Calculated properties

1. Ge4SSe3, neutral Se vacancy (site 2 of 3) in a sheet, 32-atom cell: DFT-PBE electron affinity 3.59 eV
2. trigonal Cs<sub>4</sub>RhCuC<sub>4</sub>(11-20) surface (P-3m1, No. 164), 8.4 Å film: DFT (LDA) electron affinity 0.94 eV
3. trigonal Si<sub>3</sub>H (P-3m1, No. 164), free-standing 2D crystal, 1 layer: DFT-r2SCAN electron affinity 3.67 eV
4. monoclinic Li<sub>2</sub>Mo<sub>6</sub>P<sub>3</sub>Cl<sub>3</sub> (Pm, No. 6), free-standing 2D crystal, 1 layer: DFT (LDA) (remark: doubtful) electron affinity 4.08 eV
5. trigonal ScInSe<sub>3</sub> (P3m1, No. 156), free-standing 2D crystal, 1 layer: DFT-r2SCAN (remark: doubtful) electron affinity 3.80 eV
6. MgO (Fm-3m), (110) surface, 6.0 Å film: PBE0@PBE electron affinity 2.19 eV [experiment: MgO (Fm-3m): electron affinity 1 eV]
7. monoclinic In<sub>3</sub>Ga<sub>3</sub>Sb<sub>2</sub>As<sub>4</sub>(010) surface (Cm, No. 8), 12.8 Å film: PBEsol0 electron affinity 3.61 eV
8. InSb, (110) surface slab, about 9 Å thick, with As for the outermost Sb: DFT-PBEsol electron affinity 4.09 eV
9. CsCl-type CsI (Pm-3m), (110) surface, 16.5 Å film: HSE06@PBE electron affinity 1.37 eV [experiment: CsI (Pm-3m): electron affinity 0.1 eV]
10. monoclinic InGaAlAs<sub>3</sub>(010) surface (Cm, No. 8), 4.2 Å film: DFT-PBE electron affinity 3.59 eV
11. Ga2AlP2Sb, (11-20) film, about 8 Å thick (on the ordered crystal's own axes): RPBE electron affinity 4.00 eV
12. rhombohedral RbO<sub>3</sub>Cl(11-20) surface (R3m, No. 160), 12.1 Å film: DFT-PBEsol electron affinity 1.76 eV
13. CuPt-ordered InGaSb2 (R3m), (11-20) surface, 4.5 Å film: DFT-PBEsol electron affinity 3.85 eV
14. rhombohedral LaAlO3 (R-3c), (11-20) surface, 8.1 Å film: DFT-PBE electron affinity 2.39 eV
15. monoclinic AlBN<sub>2</sub>(010) surface (Cm, No. 8), 6.8 Å film: DFT-PBEsol electron affinity 2.75 eV
16. GeS<sub>2</sub>, free-standing 2D crystal: LAK electron affinity 4.03 eV